According to rev-vdW-DF2, the surface reaction SiBrI(a) → SiBr(a) + I(a) on the Si termination of HfSi(210) (unit cell axes b < c < a) has a length of the breaking Si-I bond in the transition state of 3.35 Å, a ν‡ (magnitude of the imaginary frequency, fixed slab) of 98 1/cm, a q_Bader(ads) at the TS of -0.83 e and a ZPVE correction to the forward barrier height of -0.01 eV.
At the rev-vdW-DF2 level, the reaction SiICH2CHCH2* → SiCH2CHCH2* + I* on Si-terminated IrSi(011) (axes b < a < c) shows a length of the breaking Si-I bond in the transition state of 3.46 Å, a ν‡ (magnitude of the imaginary frequency, fixed slab) of 101 1/cm, a q_Bader(ads) at the TS of -0.09 e and a ZPVE correction to the forward barrier height of -0.01 eV.
According to rev-vdW-DF2, the reaction SiIN(CH3)2* → SiN(CH3)2* + I* on Si-terminated tetragonal MoSi2(112) has a length of the breaking Si-I bond in the transition state of 2.68 Å, a ν‡ (magnitude of the imaginary frequency, fixed slab) of 28 1/cm, a q_Bader(ads) at the TS of -0.50 e and a ZPVE correction to the forward barrier height of -0.01 eV.
At the rev-vdW-DF2 level, I elimination from adsorbed cyclo[CH(SiI3)CHCHCHCH] to adsorbed cyclo[CH(SiI2)CHCHCHCH] plus adsorbed I on the Si-terminated NbSi2(10-12) surface (remark: the surface itself rearranges; the barrier may be too low, as DFT didn't follow the whole path) shows a length of the breaking Si-I bond in the transition state of 3.04 Å, a ν‡ (magnitude of the imaginary frequency, fixed slab) of 18 1/cm, a q_Bader(ads) at the TS of -1.46 e and a ZPVE correction to the forward barrier height of -0.02 eV.
According to rev-vdW-DF2, surface decomposition of SiClI* to SiCl* + I* on the Si termination of CoSi2(111) (remark: the saddle has no imaginary mode on a rigid slab) has a length of the breaking Si-I bond in the transition state of 3.36 Å, a q_Bader(ads) at the TS of -0.16 e and a ZPVE correction to the forward barrier height of -0.02 eV.
According to rev-vdW-DF2, the surface step cyclo[C(CH2CH3)(SiI3)CHCHCHCH]* → cyclo[C(CH2CH3)(SiI2)CHCHCHCH]* + I* on the Ni-terminated δ-Ni2Si(100) surface, axes b < a < c has a length of the breaking Si-I bond in the transition state of 2.54 Å, a ν‡ (magnitude of the imaginary frequency, fixed slab) of 51 1/cm, a q_Bader(ads) at the TS of -0.14 e and a ZPVE correction to the forward barrier height of -0.01 eV.
At the rev-vdW-DF2 level, loss of one I atom from adsorbed SiH2I2 to the surface, forming SiH2I* and I*, on Si-terminated WSi2(112) in the tetragonal phase shows a length of the breaking Si-I bond in the transition state of 2.55 Å, a ν‡ (magnitude of the imaginary frequency, fixed slab) of 106 1/cm, a q_Bader(ads) at the TS of -0.04 e and a ZPVE correction to the forward barrier height of -0.04 eV.
At the rev-vdW-DF2 level, the reaction cyclo[C(CH2CH3)(SiI3)CHCHCHCH]* → cyclo[C(CH2CH3)(SiI2)CHCHCHCH]* + I* on Si-terminated NiSi2(111) (remark: the barrier may be too low, as DFT didn't follow the whole path) shows a length of the breaking Si-I bond in the transition state of 3.38 Å, a ν‡ (magnitude of the imaginary frequency, fixed slab) of 21 1/cm, a q_Bader(ads) at the TS of -1.42 e and a ZPVE correction to the forward barrier height of -0.04 eV.
At the rev-vdW-DF2 level, surface decomposition of SiHI3* to SiHI2* + I* on the Si termination of TaSi2(10-12) shows a length of the breaking Si-I bond in the transition state of 2.68 Å, a ν‡ (magnitude of the imaginary frequency, fixed slab) of 42 1/cm, a q_Bader(ads) at the TS of -0.18 e and a ZPVE correction to the forward barrier height of 0.00 eV.
At the rev-vdW-DF2 level, the surface reaction SiClI3_ads → SiClI2_ads + I_ads on NiSi(111), Ni/Si termination (remark: the saddle is mainly another motion than the bond's breaking) shows a length of the breaking Si-I bond in the transition state of 2.50 Å, a ν‡ (magnitude of the imaginary frequency, fixed slab) of 36 1/cm, a q_Bader(ads) at the TS of -0.28 e and a ZPVE correction to the forward barrier height of -0.03 eV.
At the rev-vdW-DF2 level, splitting of chemisorbed SiCl3I into adsorbed SiCl3 and an iodine adatom on Si-terminated C54-type TiSi2(111) shows a length of the breaking Si-I bond in the transition state of 2.69 Å, a ν‡ (magnitude of the imaginary frequency, fixed slab) of 70 1/cm, a q_Bader(ads) at the TS of -0.28 e and a ZPVE correction to the forward barrier height of -0.02 eV.
At the rev-vdW-DF2 level, I elimination from adsorbed cyclo[CH(SiI2)CHCHCHCH] to adsorbed cyclo[CH(SiI)CHCHCHCH] plus adsorbed I on the Si-terminated Mo3Si(110) surface shows a length of the breaking Si-I bond in the transition state of 3.39 Å, a ν‡ (magnitude of the imaginary frequency, fixed slab) of 46 1/cm, a q_Bader(ads) at the TS of -1.71 e and a ZPVE correction to the forward barrier height of -0.01 eV.